Calculated properties

Crystal & Symmetry & Theory & Remark & Surface energy per unit area [J/m^2] \\
\hline
(1 1 0)-oriented tetragonal Mg$_{5}$Cd$_{2}$Ga surface & No. 140 & DFT-r2SCAN & - & 0.71 \\
(10$\bar{1}$1)-oriented rhombohedral Tb$_{4}$Mn$_{3}$GeO$_{14}$ surface & No. 166 & r2SCAN+rVV10 & may be polar & 1.61 \\
(0 2 1)-oriented orthorhombic CoZn surface & No. 20 & DFT-r2SCAN & - & 1.73 \\
(0 0 1)-oriented orthorhombic KTaSb$_{2}$O$_{6}$ surface & No. 25 & DFT-r2SCAN & - & 0.48 \\